Calculated properties

gaseous CH3CHSH by ωB97M-V//ωB97X-D3(BJ) (remark: not checked against measurements) => adiabatic electron affinity 0.49 eV
initially bare Cu(100), after adsorbing 7.9 I per nm², removal of one surface atom as CuI2(g), 1.01 nm² cell by r2SCAN+rVV10 (remark: not checked against measurements; a rebuilt layer, which a real surface needn't reach; an upper bound) => removal energy (at the easiest site found, with any ligands taken from the surface) 2.91 eV
gaseous BiH2(vinyl) by PBE0-D3(BJ) => dipole moment 0.86 D, HOMO energy -7.34 eV, calculated HOMO-LUMO gap 6.83 eV, zero-point energy 141.6 kJ/mol, standard entropy at 298 K 315 J/(mol K), harmonic wavenumber of the strongest infrared band 1814 cm-1
aqueous [Cu(C5H7NO4)(H2O)3], square pyramidal, doublet, ligand bound by 1 amine N and 1 carboxyl O; ligand, in any protonation state: L-glutamate by B3LYP-D4/C-PCM with no outer waters => highest harmonic wavenumber 3835 cm-1
gas-phase dissociation AlMe2(SiH3) → AlMe2 + SiH3 by CCSD(T)//ωB97X-D3(BJ) (remark: not checked against measurements) => bond dissociation energy at 0 K 3.04 eV
the gas-phase dissociative electron attachment e⁻ + Cu(acac)(PF3) → Cu(acac) + PF3⁻, acac: acetylacetonato by ωB97M-V//ωB97X-D3(BJ) (remark: not checked against measurements) => thermochemical threshold energy at 0 K 1.68 eV
CHC* → C2* + H* on the Si-terminated NiSi2(111) surface by harmonic transition-state theory on r2SCAN+rVV10//rev-vdW-DF2 (remark: the same calculation in rev-vdW-DF2 missed its lab check on barriers) => log10 of the forward rate constant in s⁻¹ (200 °C) 0.7, log10 of the forward rate constant in s⁻¹ (300 °C) 2.9, log10 of the forward rate constant in s⁻¹ (400 °C) 4.4, log10 of the backward rate constant in s⁻¹ (300 °C, per site at unit coverages) 5.4
gaseous Ir(CO)⁺, triplet, cation of: carbonyliridium by ωB97X-D3(BJ) => zero-point energy 0.221 eV
beta-Ga2O3 (C2/m), v_Ga-mediated Si_Ga diffusion, path: the lowest for long-range travel within one plane, charge -2 by DFT (PBEsol) (remark: depends on the cell's size; not checked against measurements) => migration barrier 3.14 eV
freestanding (101)-oriented tetragonal ZrO2 (P42/nmc) thin film with a thickness of 8 cation layers, indexed on a 3.6 × 3.6 × 5.2 Å cell, with 4 × (O replaced by 2 F) on each face per 45 Å² cell by r2SCAN+rVV10 (remark: not checked against measurements; it may have no barrier to the lower form; only metastable) => mean bond length in cation layer 1 (counted from the face with the higher vacuum level) 2.108 Å, mean bond length in cation layer 2 (counted from the face with the higher vacuum level) 2.141 Å, mean bond length in cation layer 3 (counted from the face with the higher vacuum level) 2.151 Å, mean bond length in cation layer 4 (counted from the face with the higher vacuum level) 2.154 Å, mean bond length in cation layer 5 (counted from the face with the higher vacuum level) 2.153 Å, mean bond length in cation layer 6 (counted from the face with the higher vacuum level) 2.138 Å
(Ga, P) co-doped rutile TiO2 with 1 Ga and 1 P on Ti sites in 8 formula units, lowest arrangement found, stress-free, space group P1, the ideal rutile cell's axes a ≤ b, single domain at 0 K and fixed strain by DFT (LDA) (remark: the same calculation in r2SCAN+rVV10 missed its lab check; functionals give different space groups; the cell is polar, so this may be a frozen ferroelectric's response; undoped rutile TiO2 comes out much too soft) => mean static permittivity 77.0, static permittivity along a 78.8, static permittivity along b 81.7, static permittivity along c 70.4
AlRu (Pm-3m), glide on (110) with slip vector 1/2[1-11], under 3% compressive strain along the plane's normal, counting the work against that constant stress by DFT (r2SCAN) => slip vector length 2.584 Å